crystal & theory & smallest bond length between C of the adsorbate and Rh of the surface [Å] & longest intra-adsorbate C-C bond length [Å] \\
\hline
CH3CH2CHCH2 adsorbed on Rh(100) & rev-vdW-DF2 & 2.13 & 1.52 \\